First-principles data

interstitial N at the coincidence interface of tetragonal MoSi2(110) with two sheets of graphene, one solute atom per 0.71 nm², matched at 4:13 surface cells, rotated by 13.9°, graphene strained by 2.1% and 1.8%
functional: r²SCAN+rVV10
remark: not checked against measurements; an idealized interface, with no sites tried inside the graphene
E_seg^FS, interstitial solute from bulk MoSi2 to the MoSi2 fracture surface (negative = bound): -4.67 eV

interstitial F at the coincidence interface of tetragonal MoSi2(110) with Si-terminated 3C-SiC(111), one solute atom per 0.71 nm², matched at 4:9 surface cells, rotated by 0.1°, SiC strained by -2% and -2.3%
functional: DFT (r2SCAN)
remark: not checked against measurements; an idealized interface, with no sites tried inside the SiC
E_seg^FS, interstitial solute from bulk MoSi2 to the MoSi2 fracture surface (negative = bound): -6.31 eV

interstitial C at the coincidence interface of tetragonal MoSi2(110) with N-terminated wurtzite AlN(000-1), one solute atom per 0.71 nm², matched at 4:9 surface cells, rotated by 0.1°, AlN strained by -2.8% and -3.1%
functional: DFT (r2SCAN)
remark: not checked against measurements; an idealized interface, with no sites tried inside the AlN; the fracture surfaces are metastable; the conductor would break within itself first; includes a transfer of charge that parted faces wouldn't have
surface segregation energy of an interstitial solute from bulk MoSi2 onto the AlN fracture surface (< 0 when bound): -6.10 eV

interstitial C at the coincidence interface of tetragonal MoSi2(110) with bcc Ta(110), one solute atom per 1.06 nm², matched at 3:7 surface cells, rotated by 24.7°, Ta strained by 1.4% and -3.1%
functional: DFT (r2SCAN)
remark: not checked against measurements; an idealized interface, with no sites tried inside the Ta; the conductor would break within itself first
free-surface segregation energy from an interstitial site in bulk MoSi2 (negative if bound) (solute on the Ta fracture surface): -5.94 eV

interstitial C at the coincidence interface of tetragonal MoSi2(110) with β-Si3N4(0001), one solute atom per 0.53 nm², matched at 3:1 surface cells, rotated by 29.9°, Si3N4 strained by 3.1% and 2.8%
functional: DFT (r2SCAN)
remark: not checked against measurements; an idealized interface, with no sites tried inside the Si3N4; the fracture surfaces are metastable; includes a transfer of charge that parted faces wouldn't have
surface segregation energy of an interstitial solute from bulk MoSi2 onto the Si3N4 fracture surface (< 0 when bound): -3.58 eV